a free-standing fluorite (Fm-3m) CeO2(111) slab with 4 cation layers (before adsorption) was studied in one-shot HSE06 on r2SCAN+rVV10 orbitals and geometries (remark: not checked against measurements; the k-mesh can miss a band edge), where its energy from the valence band maximum to the vacuum level (average of both surfaces) equals 7.14 eV.

Within HSE06, wurtzite-structure AlN containing 25 at.% zinc and 25 at.% hafnium relative to total cations (zero stress, single Al24Zn12Hf12N48 SQS, monodomain state) (remark: not checked against measurements) is found to have a stress-form piezoelectric constant (e33) of 2.81 C/m2, a stress-form piezoelectric constant (e31) of -0.56 C/m2, a stress-form piezoelectric constant (e15) of -0.26 C/m2 and an e31,eff of a substrate-clamped thin film of -2.36 C/m2.

Within PBEsol, vacancy-compensated Be-doped Pca2₁ HfO2, Be on 3.12% of cation sites and vacancies on 1.56% of O sites ((001) film with εxx = εyy = 0% in the film plane, one quasirandom Hf31BeO63 supercell, monodomain, index 1 for the long axis, index 3 for the polarization direction relative to fluorite) (remark: not checked against measurements) is found to have a C11 of 360 GPa, a C22 of 371 GPa, a C33 of 360 GPa, a C23 of 119 GPa, a C13 of 112 GPa and a C12 of 143 GPa.

Within transition-state theory on optB88-vdW//r2SCAN+rVV10, the reaction O-H* + Hf(NMe2)4 → O-Hf(NMe2)3* + HNMe2 (Hf(NMe2)4 = tetrakis(dimethylamido)hafnium) at a full inhibitor layer of ethanol (bound by EtOH + OH* → C2H5O* + H2O; 3.4 per nm²), less one molecule per cell, on OH-terminated a-MoO3 (4.1 OH/nm²) as a model for molybdenum native oxide (at a gas pressure of 10 Pa, in a 1.46 nm² simulation cell) (remark: not checked against measurements; a structure isn't fully relaxed; from a constrained structure, not a true saddle; may be too low, as electrons probably enter the slab's coarsely sampled conduction band; one patch of a glass that a learned potential made; the true top may be higher; with estimated vibrations) is found to have an Arrhenius activation energy at 250 °C, relative to the adsorbed state of 0.15 eV, a log10 of the forward rate constant from the adsorbed state (s⁻¹) at 250 °C of 11.7, a log kb (base 10, backward reaction, s⁻¹) at 250 °C of 4.8 and a log10 of the reaction probability per surface collision at 250 °C of 0.0.

Within rev-vdW-DF2//r2SCAN+rVV10, SiMe3Cl adsorbed on 4H-SiC(0001), with one H on each top Si atom (non-dissociative adsorption, θ = 1.02 nm⁻²) (remark: not checked against measurements) is found to have an electronic adsorption energy ΔE_ads, exothermic negative of -0.28 eV.

missing O atom with S added, near the boundary of amorphous SiO2 on amorphous InGaZnO4 (0.8 angstroms inside the InGaZnO4 (amorphous) from interface 1) was studied in r2SCAN (remark: one site in one model; a metastable level in HSE06; the glass itself may hold the carrier; the same calculation in HSE06 missed its lab check), where its trap energy ET − EV for the +3/+2 transition, with respect to the a-InGaZnO4 valence band equals 0.74 eV, its trap energy ET − EV for the +2/+1 transition, with respect to the a-InGaZnO4 valence band equals 1.13 eV and its trap energy ET − EV for the +1/0 transition, with respect to the a-InGaZnO4 valence band equals 0.54 eV.

the gas-phase dissociative electron attachment e⁻ + InCl2(OMe) → InCl(OMe)⁻ + Cl was studied in ωB97M-V//ωB97X-D3(BJ) (remark: not checked against measurements), where its thermodynamic threshold (T = 0 K) equals 0.75 eV.

A Si atom (bonded to 4 O at 1.61 to 1.64 Å; 1.9 Å into the amorphous SiO2 from the interface) in a stack of amorphous SiO2 on monolayer MoS2 was studied in r2SCAN ΔSCF on HSE06+D3(BJ) geometries (remark: atoms' shifts narrowly missed their lab check; one small model of the interface; the frozen core made Si's shifts 12% too large in test molecules), where its Si 2p core-electron binding energy shift (ΔCEBE), with the a-SiO2 interior average set to zero equals -0.38 eV.